## the reaction MoH2(Cp)* → MoH(Cp)* + H* on Si-terminated hexagonal MoSi2(10-11)
RPBE//rev-vdW-DF2 results
remark: this method puts whole depositions too far uphill
ΔE$_r$ (each adsorbed species calculated separately): -0.21 eV

## bare GaN(10-10), etch step *GaF + HF(g) → *GaF-F + H (on 1 N) (HF splitting its H-F bond; once the site has reacted with 1 HF), 0.99 nm² cell
rev-vdW-DF2//r2SCAN+rVV10 results
remark: not checked against measurements; other bonds change too
product energy minus the sum of the isolated reactant energies: -2.06 eV

## a-Hf$_2$Si$_2$O$_5$N$_2$, reaction Hf-O + HF → Hf-F + H-O of one molecule with one Hf-O bond, mean from a sample of 2 typical bonds
r2SCAN on r2SCAN+rVV10 geometries results
remark: the same calculation in r2SCAN+rVV10 missed its lab check on reaction energies; a learned potential made the glass; the search is unsure in glasses with a metal; many such bonds gave no path; at some sites the attacked bond doesn't fully break
overall reaction energy from the free gas molecule and guest-free glass to the product (negative if downhill): 0.00 eV

## elementary step Rh(cyclo[CCHCHCHCH])(CH$_2$CHCHCH$_2$)(ads) → Rh(CH$_2$CHCHCH$_2$)(ads) + cyclo[CCHCHCHCH](ads) on the Rh(211) surface
optB88-vdW//rev-vdW-DF2 results
remark: this method puts whole depositions too far uphill
ΔE$_r$ (each adsorbed species calculated separately): -0.08 eV

## the reaction WO3* → WO2* + O* on W(110)
RPBE//rev-vdW-DF2 results
remark: this method puts whole depositions too far uphill
ΔE$_r$ (each adsorbed species calculated separately): -0.82 eV

## a-HfO$_2$ with a surface OH coverage of 6.7 per nm², reaction O-H* + Hf(NMe2)4 → O-Hf(NMe2)3* + HNMe2 (Hf(NMe2)4 = tetrakis(dimethylamido)hafnium) at a full inhibitor layer of butanethiol (bound by BuSH + OH* → C4H9S* + H2O; 3.3 per nm²), less one molecule per cell,, 1.19 nm² supercell
optB88-vdW//r2SCAN+rVV10 results
remark: not checked against measurements; one patch of a glass that a learned potential made
ΔE$_{rxn}$ (separated reactants → adsorbed products): -2.07 eV

## SiH$_3$I(a) → SiH$_2$I(a) + H(a) on the (110) face of CsCl-prototype RuSi terminated by both Ru and Si
RPBE//rev-vdW-DF2 results
remark: not checked against measurements; a pose with a barely broken bond is lower
ΔE$_r$ (each adsorbed species calculated separately): 0.02 eV

## dissociation of adsorbed SiCl$_2$CH$_2$CHCH$_2$ into adsorbed CH$_2$CHCH$_2$ and SiCl$_2$ on the Si-terminated CoSi$_2$(111) surface
r2SCAN+rVV10//rev-vdW-DF2 results
remark: not checked against measurements
ΔE$_r$ (each adsorbed species calculated separately): 0.16 eV

## reaction Ir(CH2CHCHCH2)(Cp)* → Ir(CH2CHCCH2)(Cp)* + H* on Ir(111)
optB88-vdW//rev-vdW-DF2 results
remark: this method puts whole depositions too far uphill
ΔE$_r$ (each adsorbed species calculated separately): -3.02 eV

## amidinate-to-amidine conversion on Co(0001) (iPr-amd* + NH$_3$* → HiPr-amd* + NH$_2$*), HiPr-amd: N,N'-diisopropylacetamidine, iPr-amd: N,N'-diisopropylacetamidinate
r2SCAN+rVV10//rev-vdW-DF2 results
remark: not checked against measurements
ΔE$_r$ (each adsorbed species calculated separately): 0.48 eV

## cleavage of hydrogen from surface-bound HCN, with CN and H both staying adsorbed, on C54-TiSi$_2$(111) terminated by silicon
rev-vdW-DF2 results
remark: not checked against measurements; the surface itself rearranges
ΔE$_r$ (each adsorbed species calculated separately): 0.56 eV

## otherwise H-terminated 4H-SiC(0001) with bilayer steps, reaction F* + H* → HF(g) (recombinative desorption) at two neighbouring atoms of a step's edge (C-F and C-H), 2.62 nm² surface cell
r2SCAN+rVV10 results
remark: not checked against measurements; other bonds change too; the surface rearranged as it relaxed
reaction energy to the separated products: 2.57 eV

## CH$_3$N(CH$_3$)CHCHN(CH$_3$)CH$_3$(ads) → CH$_3$N(CH$_2$)CHCHN(CH$_3$)CH$_3$(ads) + H(ads) on Ni-terminated δ-Ni$_2$Si(100) (axes b < a < c)
optB88-vdW//rev-vdW-DF2 results
remark: not checked against measurements
ΔE$_r$ (each adsorbed species calculated separately): 0.19 eV

## Mo(110) + 3.6 F nm⁻² (terrace), etch step *MoF3 + *F → MoF4(g) (the Mo is an adatom, and takes F from the terrace), 1.12 nm² surface cell
r2SCAN+rVV10 results
remark: not checked against measurements; the open-shell product is less sure
reaction energy to the separated products: 4.39 eV

## reaction RuCp2* → Ru(cyclo[CCHCHCHCH])(Cp)* + H* on Ru(10-11)
optB88-vdW//rev-vdW-DF2 results
remark: this method puts whole depositions too far uphill
ΔE$_r$ (each adsorbed species calculated separately): -2.92 eV

## bare TiN(100) slab, reaction [C5H7O2]* + Mo(PhEt)2 → [C5H7O2]Mo(PhEt)* + PhEt (Mo(PhEt)2 = bis(ethylbenzene)molybdenum) at a full inhibitor layer of acetylacetone (enol) (bound by Hacac → C5H7O2* + ½ H2; 3.4 per nm²), 1.78 nm² supercell
r2SCAN+rVV10 results
remark: not checked against measurements; the separated products may be too high
reaction energy from the separated reactants to the separated products: 1.47 eV

## clean Cu(111) surface, reaction MoCl5 → MoCl4* + Cl* at a full inhibitor layer of pyridine (bound by pyridine → C5H4N* + ½ H2; 4.7 per nm²), 1.48 nm² supercell
rev-vdW-DF2//r2SCAN+rVV10 results
remark: not checked against measurements; a product has no bond to the surface, and might desorb; the inhibitors move aside, over an unknown barrier
ΔE$_{rxn}$ (separated reactants → adsorbed products): -1.19 eV

## amorphous SiO$_2$ with 1.4 free OH per nm², ligand transfer O* + Hhfac → O-H* + hfac*, which hands hfac to a top Si atom (originally bonded to 4 O), 1.45 nm² surface cell
HSE06-D3(BJ)//r2SCAN+rVV10 results
remark: not checked against measurements; one patch of a glass that a learned potential made; other bonds change too; the site is in a strained three-membered ring; the surface is metastable, as it has a lower form
reaction energy with the separated reactants as the zero of energy: -1.40 eV

## CH$_3$C(CH$_2$)OH* dissociation to CH$_3$C(CH)OH* + H* on Si-terminated RhSi(011), a MnP-type structure indexed with b < a < c
RPBE//rev-vdW-DF2 results
remark: not checked against measurements
ΔE$_r$ (each adsorbed species calculated separately): -0.20 eV

## a-TiO$_2$ with a surface OH coverage of 4.1 per nm², reaction [C6H6N]* + TiCl4 → Cl* + [C6H6N]TiCl3 at a full inhibitor layer of aniline (bound by aniline + OH* → C6H6N* + H2O; 2.7 per nm²), less one molecule per cell,, 1.46 nm² supercell
optB88-vdW//r2SCAN+rVV10 results
remark: not checked against measurements; one patch of a glass that a learned potential made
reaction energy from the separated reactants to the separated products: 0.05 eV

## a-Si$_3$N$_4$ slab terminated by NH$_2$ (4.3 nm⁻²) and NH (4.3 nm⁻²), reaction N-H* + Ru(tmm)(CO)3 → N-Ru(CO)3(tmm·H)* (Ru(tmm)(CO)3 = tricarbonyl(trimethylenemethane)ruthenium) at a full inhibitor layer of CF3COOH (bound by CF3COOH + NH2* → C2O2F3* + NH3; 3.4 per nm²), less one molecule per cell,, 1.16 nm² supercell
r2SCAN+rVV10 results
remark: not checked against measurements; its edge-sharing tetrahedra may be unusually reactive; one patch of a glass that a learned potential made; the slab has a lower form
ΔE$_{rxn}$ (separated reactants → adsorbed products): -0.03 eV

## the reaction CH3CCHC(CH3)O* → CH3C(CH)O* + CH3C* on Al/Co-terminated CoAl(110)
optB88-vdW//rev-vdW-DF2 results
remark: not checked against measurements
ΔE$_r$ (each adsorbed species calculated separately): -0.56 eV

## reaction Al(CH3CH(CH2)CH3)2(Cp)* → Al(CH3CH(CH2)CH3)2* + (Cp)* on Al-terminated θ-CuAl2(001)
optB88-vdW//rev-vdW-DF2 results
remark: this method puts whole depositions too far uphill
ΔE$_r$ (each adsorbed species calculated separately): -0.34 eV

## reaction Ti(CH3NCH2)(N(CH3)2)3* → Ti(N(CH3)2)3* + CH3NCH2* on Al-terminated Al3Ti(110)
RPBE//rev-vdW-DF2 results
remark: this method puts whole depositions too far uphill
ΔE$_r$ (each adsorbed species calculated separately): -0.47 eV

## surface reaction IrI* → Ir* + I* on the Al/Ir-terminated IrAl(110) surface
r2SCAN+rVV10//rev-vdW-DF2 results
remark: this method puts whole depositions too far uphill
ΔE$_r$ (each adsorbed species calculated separately): 0.14 eV

## cyclo[CCHCHCHCH]* ⟶ CHCHCHCCH* on HfN(100) with mixed Hf/N termination
rev-vdW-DF2 results
remark: not checked against measurements; the program warned about an electronic state
ΔE$_r$ (each adsorbed species calculated separately): 1.17 eV

## breakdown of SiH$_3$CH$_3$ already adsorbed on Si/Ti-terminated Ti$_5$Si$_3$(0001) into CH$_3$* and SiH$_3$*
rev-vdW-DF2 results
remark: not checked against measurements; the program warned about an electronic state
ΔE$_r$ (each adsorbed species calculated separately): -0.60 eV

## unpassivated clean AlN(10$\bar{1}$0) surface, reaction Ga(CH3)3(g) → Ga(CH3)2* + CH3* (dissociative adsorption; Ga(CH3)2 goes to the N atom and CH3 to the Al atom) at two bonded surface atoms (bare Al and bare N), 1.23 nm² surface cell
HSE06-D3(BJ)//r2SCAN+rVV10 results
remark: not checked against measurements
reaction energy with the separated reactants as the zero of energy, to the product: -2.72 eV

## breakdown of CHCHCH already adsorbed on Ni/Si-terminated NiSi(111) into C$_2$H$_2$* and CH*
RPBE//rev-vdW-DF2 results
remark: not checked against measurements
ΔE$_r$ (each adsorbed species calculated separately): 0.25 eV

## non-crystalline silicon oxycarbide containing 9 atom % C but no H (simulation cell Si$_{42}$C$_{10}$O$_{64}$), reaction Si-C + H2O → Si-OH + H-C of one molecule with one Si-C bond, at a 1.89 Å scissile bond chosen as representative, where the attacked silicon has 3 O and 1 C ligands and the leaving carbon binds 4 Si, its other bonds at 107°, 114° and 117° to this one
rev-vdW-DF2 on r2SCAN+rVV10 geometries results
remark: the same calculation in r2SCAN+rVV10 missed its lab check on reaction energies; the glass is a bond-switching model
overall reaction energy from the free gas molecule and guest-free glass to the product (negative if downhill): 0.94 eV

## clean silicon (001) 2×1 surface with SB steps of the rebonded type, reaction H2O(g) → OH* + H* (dissociative adsorption) at two neighbouring rebonded atoms at a step's foot (bare Si and bare Si), 4.73 nm² surface cell
r2SCAN+rVV10 results
remark: not checked against measurements; a structure isn't fully relaxed; the steps were kept buckled, though a level form with spins is lower in some methods
reaction energy with the separated reactants as the zero of energy, to the product: -2.91 eV

## bond scission in SiH$_3$N(CH$_3$)$_2$* yielding SiH$_2$N(CH$_3$)$_2$* + H* on Si-terminated TiSi(210) (axes chosen so that b < c < a)
optB88-vdW//rev-vdW-DF2 results
remark: not checked against measurements
ΔE$_r$ (each adsorbed species calculated separately): -0.20 eV